Computed values

Ga₃Rh₄Ca₂Ge [P4̄m2]
functional: r²SCAN
EFG tensor eigenvalue V_zz for Ca: 0.24 ×10²¹ V/m²
Ca quadrupolar asymmetry parameter η_Q: 0.43
absolute value of eQV_zz/h at the calcium nucleus: 0.236 MHz
highest ν_NQR(Ca): 0.050 MHz
EFG tensor eigenvalue V_zz for Ge: -2.67 ×10²¹ V/m²
Ge quadrupolar asymmetry parameter η_Q: 0.00

GaSrBa₂O [P4/mmm]
functional: r2SCAN+rVV10
EFG tensor eigenvalue V_zz for Ba: -11.0 ×10²¹ V/m²
Ba quadrupolar asymmetry parameter η_Q: 0.27
absolute value of eQV_zz/h at the barium nucleus: 62.6 MHz
highest ν_NQR(Ba): 31.7 MHz
EFG tensor eigenvalue V_zz for Sr: -14.2 ×10²¹ V/m²
Sr quadrupolar asymmetry parameter η_Q: 0.00

CdMgSi₂As₄ [I4̄]
functional: r²SCAN
EFG tensor eigenvalue V_zz for As: -16.0 ×10²¹ V/m²
As quadrupolar asymmetry parameter η_Q: 0.75
absolute value of eQV_zz/h at the arsenic nucleus: 120 MHz
highest ν_NQR(As): 65.5 MHz

Pu₂NiRbSe₄ [Cmcm]
functional: r2SCAN+rVV10
EFG tensor eigenvalue V_zz for Rb: -1.56 ×10²¹ V/m²
Rb quadrupolar asymmetry parameter η_Q: 0.32
absolute value of eQV_zz/h at the rubidium nucleus: 5.05 MHz
highest ν_NQR(Rb): 2.57 MHz
EFG tensor eigenvalue V_zz for Ni: -2.74 ×10²¹ V/m²
Ni quadrupolar asymmetry parameter η_Q: 0.46

Fr2PtPo2 [Immm]
functional: r2SCAN+rVV10
EFG tensor eigenvalue V_zz for Fr: 17.4 ×10²¹ V/m²
Fr quadrupolar asymmetry parameter η_Q: 0.86
EFG tensor eigenvalue V_zz for Po: -76.8 ×10²¹ V/m²
Po quadrupolar asymmetry parameter η_Q: 0.17

Al₁₆Co₃Y₄ [P4/mmm]
functional: r²SCAN
EFG tensor eigenvalue V_zz for Y: 1.98 ×10²¹ V/m²
Y quadrupolar asymmetry parameter η_Q: 0.97

Cd₂SrRb₃Br₉ [P3̄m1]
functional: r2SCAN+rVV10
EFG tensor eigenvalue V_zz for Sr: -1.54 ×10²¹ V/m²
Sr quadrupolar asymmetry parameter η_Q: 0.00
absolute value of eQV_zz/h at the strontium nucleus: 11.3 MHz
highest ν_NQR(Sr): 1.89 MHz
EFG tensor eigenvalue V_zz for Cd: 0.28 ×10²¹ V/m²
Cd quadrupolar asymmetry parameter η_Q: 0.00

PtPd₄Mg [Cmmm]
functional: r²SCAN
EFG tensor eigenvalue V_zz for Mg: -0.22 ×10²¹ V/m²
Mg quadrupolar asymmetry parameter η_Q: 0.28
absolute value of eQV_zz/h at the magnesium nucleus: 1.08 MHz
highest ν_NQR(Mg): 0.318 MHz

Ag2FeInO4 [P-3m1]
functional: r2SCAN+U
EFG tensor eigenvalue V_zz for Ag: -18.8 ×10²¹ V/m²
Ag quadrupolar asymmetry parameter η_Q: 0.01
EFG tensor eigenvalue V_zz for Fe: 5.31 ×10²¹ V/m²
Fe quadrupolar asymmetry parameter η_Q: 0.00
EFG tensor eigenvalue V_zz for In: 4.11 ×10²¹ V/m²
In quadrupolar asymmetry parameter η_Q: 0.00

ScZrAu [Cmcm]
functional: r²SCAN
EFG tensor eigenvalue V_zz for Sc: -0.88 ×10²¹ V/m²
Sc quadrupolar asymmetry parameter η_Q: 0.42
absolute value of eQV_zz/h at the scandium nucleus: 4.70 MHz
highest ν_NQR(Sc): 0.989 MHz
EFG tensor eigenvalue V_zz for Zr: 9.90 ×10²¹ V/m²
Zr quadrupolar asymmetry parameter η_Q: 0.09

PrNiGa [Pnma]
functional: r²SCAN
EFG tensor eigenvalue V_zz for Ni: 1.49 ×10²¹ V/m²
Ni quadrupolar asymmetry parameter η_Q: 0.17
absolute value of eQV_zz/h at the nickel nucleus: 5.82 MHz
highest ν_NQR(Ni): 2.93 MHz
EFG tensor eigenvalue V_zz for Ga: -4.11 ×10²¹ V/m²
Ga quadrupolar asymmetry parameter η_Q: 0.55

SrCuPuS3 [Cmcm]
functional: r²SCAN
EFG tensor eigenvalue V_zz for Sr: 2.78 ×10²¹ V/m²
Sr quadrupolar asymmetry parameter η_Q: 0.95
absolute value of eQV_zz/h at the strontium nucleus: 20.5 MHz
highest ν_NQR(Sr): 3.15 MHz
EFG tensor eigenvalue V_zz for Cu: -1.38 ×10²¹ V/m²
Cu quadrupolar asymmetry parameter η_Q: 0.71